Simulation summary

compound; case; theory; remark; ΔE vs. bulk rutile (P42/mnm) + free H2O at 0 K [meV per cation]; ΔE_bulk of the parent crystal vs. rutile (P42/mnm) [meV per cation]
a free-standing (110) film of 12 cation layers cut from anatase (I41/amd) TiO2; with 3 H2O taken up on each face per 25 Å² cell; r²SCAN+rVV10; "not checked against measurements; these methods wrongly put other TiO2 phases below rutile"; -207.7; -4.3